Simulation summary

## PtF$_5$ in P2$_1$/c
optB88-vdW//rev-vdW-DF2 results
remark: not checked against measurements; open d shells are described poorly without a U
ΔG$_f$(200 °C) from Pt(s) and F$_2$(g, 1 bar), harmonic approximation: -0.952 eV/atom
ΔG$_f$(300 °C) from Pt(s) and F$_2$(g, 1 bar), harmonic approximation: -0.888 eV/atom
ΔG$_f$(400 °C) from Pt(s) and F$_2$(g, 1 bar), harmonic approximation: -0.824 eV/atom

## gaseous AlCpCl2, name: dichloro(cyclopentadienyl)aluminium
ωB97M-V without VV10//ωB97X-D3(BJ) results
remark: not checked against measurements
electronic contribution to the mean static polarizability: 14.7 Å^3

## non-crystalline In–Ga–Zn oxide with [In]:[Ga]:[Zn] = 2:3:1, O atom (bonded to 3 In and 1 Ga; 2.79 Å from the defect) at an O vacancy holding one H (charge -1; as H on metal; the missing O was bonded to 2 In, 1 Ga and 1 Zn; nearest metals In at 1.5 Å, In at 1.8 Å, In at 2.6 Å, In at 2.8 Å and Ga at 3.4 Å)
r2SCAN meta-GGA results
remark: such values missed their lab check; a learned potential made the glass; metals trap two of the electrons, and in HSE06 such forms are almost never as stable as charge +1
¹⁷O C_Q: -3.52 MHz
asymmetry η$_Q$ of the quadrupole coupling tensor: 0.70

## amorphous InGaZnO$_4$ with a low mass density of 4.75 g cm⁻³, Ga atom (with a share of the trapped electrons; neighbours O at 1.82, 1.88 and 1.90 Å; nearest metal Zn at 2.59 Å; 1.62 Å from the defect) at an O vacancy (charge 0; the missing O was bonded to 2 Ga and 1 Zn; nearest metals Zn at 1.3 Å, Ga at 1.6 Å, Ga at 1.7 Å, Ga at 3.5 Å and In at 3.8 Å)
HSE06 on r²SCAN geometries results
remark: such values missed their lab check; a learned potential made the glass
C_Q(⁷¹Ga): -11.9 MHz
asymmetry η$_Q$ of the quadrupole coupling tensor: 0.57

## cleavage of the Si–N bond of the silicon nitride cluster model Si(OH)$_3$-NHSiF$_3$ by H$_3$PO$_4$ in aqueous solution, 3 extra explicit H2O, [etchant] = 1 M, associative pathway
r²SCAN-D4/SMD//B3LYP-D4 results
remark: this method missed its lab check
ΔG of the reactant complex vs. separated reactants (25 °C): 11.6 kJ/mol
free energy of the Si–O bond-forming transition state TS1 relative to the isolated reactants at 25 °C: 38.2 kJ/mol
relative free energy ΔG of the adduct IM1 at 25 °C (separated reactants taken as zero): 25.9 kJ/mol
free energy of the hydrogen-transfer transition state TS2 with respect to the isolated reactants at 25 °C: 41.1 kJ/mol
G(INT2, adduct) − G(separated reactants) at 25 °C: 31.1 kJ/mol
Gibbs free energy change at 25 °C from the isolated reactants to the third transition state (transfer of hydrogen): 55.3 kJ/mol

## loss of one Cl atom from adsorbed SiCl$_2$ to the surface, forming SiCl* and Cl*, on Si-terminated TaSi$_2$(10$\bar{1}$2)
rev-vdW-DF2 results
remark: the saddle is mainly another motion than the bond's breaking
transition-state Si–Cl bond length for the bond being broken: 2.16 Å
magnitude of the imaginary frequency at the transition state in the rigid-slab approximation: 34 cm⁻¹
total net Bader charge of the adsorbed species in the TS geometry: -0.30 e
zero-point energy correction to the forward activation energy: 0.00 eV

## α-quartz SiO2 in P3221, C on Si's site next to Ge on Si's site, charge +1, spin 1/2, about C1 symmetry, nucleus: C with 3 O at 1.27 to 1.28 Å, part of the defect, 2.48 Å from the atom with the most spin
r²SCAN on HSE06 geometries results
atomic spin population (Voronoi partitioning): -0.001 electrons

## isolated slab with 8 metal-atom layers built from bulk P21/c HfO$_2$ in the (011) orientation, NH$_3$ coverage of 1 per 37 Å² on each side
one-shot HSE06 on r²SCAN+rVV10 orbitals and geometries results
remark: not checked against measurements
surface energy (mean of both faces, relative to the crystal and free NH3 at 0 K): 0.9 J m-2
energy above the monoclinic bulk (space group P21/c), with NH$_3$ referenced to the free molecule at 0 K: 253.4 meV per cation
total-energy change on adsorption per NH$_3$ added to the pristine slab (negative if stabilizing): -1.728 eV

## rutile SnO$_2$, $\mathrm{Cd_{Sn}}$ center, charge -2, atom: O with 2 Sn at 1.97 to 1.99 Å and 1 Cd at 2.24 Å, 2.2 Å from the defect
PBEsol ΔSCF on r²SCAN geometries results
remark: such values missed their lab check
binding-energy shift of the O 1s photoemission peak from its position in the defect-free material: -1.47 eV

## Ta$_4$N$_5$ in I4/m, $\mathrm{Co_{i}}$ center
PBEsol on r²SCAN geometries results
remark: not checked against measurements
solution energy of Co relative to bulk Co: 2.13 eV

## clean Si(100)-p(2×2) with buckled dimers, O atom (bonded to C; O-C 1.15 Å; one of 2 alike) of intact adsorbed Co(CO)3(NO), adsorbed at a surface density of 0.85 × 10¹⁴ per cm²
HSE06 ΔSCF on r²SCAN+rVV10 geometries results
remark: its lab check passed, but had no case like this; less sure, as electrons probably drifted into a level that the hole pulls down
O 1s core-electron binding energy (CEBE) from the adsorbate-free substrate's vacuum level on a scale anchored to one measured line: 538.04 eV

## Sn on S's site in free-standing monolayer 1T-HfS2
r²SCAN+rVV10 + spin-orbit coupling results
remark: a shallow level, mostly set by the cell's size; depends on the cell's size; such values missed their lab check
ε(2+/+) − E$_v$: 0.98 eV
E$_c$ − ε(2+/+): 0.58 eV
(+2/+1) charge transition level relative to the vacuum level: -5.66 eV

## gas-phase unimolecular decomposition of the SnF$_3$Cl cation to SnF$_2$Cl + F⁺
ωB97M-V//ωB97X-D3(BJ) results
remark: not checked against measurements
dissociation energy D_0: 9.54 eV

## breaking of the silicon-silicon bond in SiH$_2$(OH)-SiH$_2$OH (a molecular model of silicon) by liquid water, in pure water, 3 extra waters treated explicitly, associative pathway other than the most favorable one found
r²SCAN-D4/SMD//B3LYP-D4 results
remark: this method missed its lab check
Gibbs free energy barrier at 25 °C (largest rise from the reactants or any preceding minimum): 106.7 kJ/mol

## GaN in P6$_3$mc, B4 structure, fully relaxed (pure) shear in the (11$\bar{2}$2)[11$\bar{2}$$\bar{3}$] system
r2SCAN meta-GGA results
Cauchy shear stress at 1.4% shear strain: 1.77 GPa
Cauchy shear stress at 3.5% shear strain: 4.45 GPa
Cauchy shear stress at 7% shear strain: 9.00 GPa
Cauchy shear stress at 10.5% shear strain: 13.2 GPa
Cauchy shear stress at 14% shear strain: 16.8 GPa
Cauchy shear stress at 17.5% shear strain: 19.8 GPa

## gaseous SbH, name: antimony monohydride
ωB97M-V//ωB97X-D3(BJ) results
Sb 5p character of the orbital vacated on vertical ionization: 99 %
RMS radius of the orbital vacated by vertical ionization: 1.6 Å